Simulation summary

[r2SCAN+U] Ti4MnZnCdMgO12 in P1, neutral Ti monovacancy (V_Ti), μ_Ti at the Ti-rich limit: E_form = 10.37 eV
[a calculation of effective masses (r2SCAN on HSE06's structure, without spin-orbit coupling)] orthorhombic zinc germanium nitride: splitting between the top two valence bands at the VBM = 0.06 eV
[r²SCAN] Ag3La2 in Cmcm: G = 14 GPa, Young's modulus E = 38 GPa
[the study of a defect (r2SCAN, along one configuration coordinate)] Cu2GeTeS2 in Imm2, Ta dopant on a Cu site (Ta_Cu): defect luminescence FWHM at 300 K = 0.21 eV, Huang-Rhys factor of the defect = 6.6
[HSE06 with spin-orbit coupling where it matters] Ga2GeTe in I-42d, carriers: electrons: CBM effective mass = 0.06 m0
[r2SCAN+U] Mo12CrIn11O48 in Cmmm: G = 90 GPa, Young's modulus E = 236 GPa
[r2SCAN+U+rVV10] CuMn2O6 in P-31m, (10-12) surface: γ_surf = 1.09 J m-2
[HSE] cubic STO in Pm-3m: theoretical smallest direct band-gap energy E_g,dir = 3.73 eV, D_calc = 5.16 g cm⁻³, energy relative to competing phases = -35 meV per atom; vs experiment: smallest direct gap = 3.75 eV (cubic perovskite, Γ-Γ), density = 5.1 g/cm³
[r2SCAN+rVV10] PbCaSe2 in P4/mmm: magnetization M = 0.00 μB/atom
[r2SCAN+U] Mo15Y16SbO48 in P-1: maximum local moment m_max = 1.69 μB, magnetization = 0.03 T, lowest energy among non-FM spin configurations, referenced to FM = -55 meV per magnetic atom
[HSE] Ca2SnO4 in Pbam: theoretical smallest direct band-gap energy E_g,dir = 4.57 eV, theoretical band gap with SOC = 4.50 eV; vs experiment: band gap = 5.05 eV
[an optimally tuned hybrid (PBE-based)] GeSeS in P2_1/c: optimally tuned α_SR = 31.7 %, spread Ω of the Wannier function used in the optimal tuning = 2.34 Å²
[HSE] gamma-calcium orthogermanate: theoretical smallest direct band-gap energy E_g,dir = 5.57 eV, D_calc = 3.54 g cm⁻³, energy relative to competing phases = -44 meV per atom; vs experiment: density = 3.53 g/cm³ (γ, olivine type)
[HSE] Y2CS in P63/mmc: volume = 19.1 Å3/atom
[r2SCAN+rVV10] Ti3GeO8 in C222: volume = 11.1 Å3/atom
[the study of doping limits (r2SCAN, against HSE06's band edges)] ordered Hf0.5Zr0.5O2 in P2_1: p-type Fermi-level pinning energy above the valence-band maximum = 0.99 eV